DFT results

Q: What does r²SCAN+U give for VAgF7 [P21]?
A: The total magnetic moment per atom is 0.0 μ_B/atom.

Q: What does LDA give for Fe4NaS4 [Cmmm]?
A: The total magnetic moment per atom is 0.0 μ_B/atom.

Q: What does r2SCAN give for Ga2Ir9Mn8 [P4mm]?
A: The total magnetic moment per atom is 0.0 μ_B/atom.

Q: What does r2SCAN give for Nb2Co3Sn2 [P-4m2]?
A: The total magnetic moment per atom is 0.4 μ_B/atom.

Q: What does rev-vdW-DF2 give for AuBrF [Ibam]?
A: The total magnetic moment per atom is 0.0 μ_B/atom.

Task: estimate the r2SCAN result for Eu2SeF2 [I4/mmm] (remark: the magnetic order is undecided).
Answer: total magnetic moment per atom 2.8 μ_B/atom

Task: estimate the r²SCAN+D4 result for As4Se2S3 [P21/m].
Answer: total magnetic moment per atom 0.0 μ_B/atom

Task: estimate the r²SCAN+U result for MnK2TeO6 [P-6m2].
Answer: total magnetic moment per atom 0.0 μ_B/atom

Task: estimate the r2SCAN result for FeLiO2 [P41212].
Answer: total magnetic moment per atom 0.0 μ_B/atom

Task: estimate the r2SCAN result for Rh3Ti8B6 [Cmmm].
Answer: total magnetic moment per atom 0.0 μ_B/atom

Q: What does r2SCAN give for FeBiO3 [Cc]?
A: The total magnetic moment per atom is 0.0 μ_B/atom.
Experiment gives FeBiO3 (perovskite) a saturation moment per atom of 0.01 μB (in a saturating field, 5 K, weak ferromagnetism of canted antiferromagnet, epitaxial film, SQUID magnetometry).

Task: estimate the r²SCAN+rVV10 result for RbOH [Cmc21].
Answer: total magnetic moment per atom 0.0 μ_B/atom

Q: What does HSEsol give for Pt3Cs2Se4 [Fmmm]?
A: The total magnetic moment per atom is 0.0 μ_B/atom.

Q: What does r²SCAN+U+rVV10 give for WRb2I2Br4 [I4/mmm]?
A: The total magnetic moment per atom is 0.0 μ_B/atom.

Q: What does r2SCAN give for NiK3SiO5 [Cmc21] (remark: the magnetic order is undecided)?
A: The total magnetic moment per atom is 0.1 μ_B/atom.

Task: estimate the r2SCAN result for Tl13Mn2Li2O3 [C2/m].
Answer: total magnetic moment per atom 0.0 μ_B/atom

Task: estimate the PBE result for Pd3Na [Pm-3m].
Answer: total magnetic moment per atom 0.0 μ_B/atom

Q: What does r2SCAN give for LaAl2Ge2 [P-3m1]?
A: The total magnetic moment per atom is 0.0 μ_B/atom.

Q: What does r2SCAN give for Nb2Pd2In [P4/mbm]?
A: The total magnetic moment per atom is 0.0 μ_B/atom.

Task: estimate the r2SCAN result for RbPrO2 [Cmcm] (remark: 4f moments left out).
Answer: total magnetic moment per atom 0.0 μ_B/atom

Q: What does r2SCAN give for FeLi6Cl8 Suzuki phase?
A: The total magnetic moment per atom is 0.0 μ_B/atom.

Q: What does PBE give for AlGd3O6 [Cmc21]?
A: The total magnetic moment per atom is 0.0 μ_B/atom.

Q: What does r2SCAN give for Cr5NaSe8 [P-1]?
A: The total magnetic moment per atom is 1.1 μ_B/atom.

Task: estimate the r²SCAN+rVV10 result for LiBi2SbO6 [R3].
Answer: total magnetic moment per atom 0.0 μ_B/atom